Nd<sub>2</sub>Ir<sub>3</sub>Ge<sub>5</sub> [#72] | r2SCAN | elastic constant (C44): 78.9 GPa | elastic constant (C55): 52.1 GPa | elastic constant (C66): 78.0 GPa
C20H24F6N6O2Si [P-1] | r2SCAN+rVV10 | elastic constant (C11): 26.1 GPa | elastic constant (C12): 6.8 GPa | elastic constant (C13): 12.1 GPa | elastic constant (C22): 45.1 GPa | elastic constant (C23): 14.6 GPa | elastic constant (C33): 32.4 GPa
Ba4Bi3InO12 [Im-3m] | r2SCAN | elastic constant (C11): 246 GPa | elastic constant (C12): 63.0 GPa | elastic constant (C44): 63.5 GPa
Cs<sub>3</sub>Fe<sub>2</sub>F<sub>9</sub> [#194] | r2SCAN+U | elastic constant (C11): 45.2 GPa | elastic constant (C12): 22.3 GPa | elastic constant (C13): 14.2 GPa | elastic constant (C33): 34.3 GPa | elastic constant (C44): 12.2 GPa